{"formula": "solid Nd(ptac)3(bipy)", "case": "molecular crystal, space group P-1, 2 formula units per primitive cell", "xc": "rev-vdW-DF2", "mean Nd-O bond length [Å]": 2.419, "mean Nd-N bond length [Å]": 2.632, "shortest intermolecular O-H contact [Å]": 2.41, "shortest intermolecular C-H contact [Å]": 2.69, "shortest intermolecular C-C contact [Å]": 3.35, "shortest intermolecular Nd-C contact [Å]": 4.09}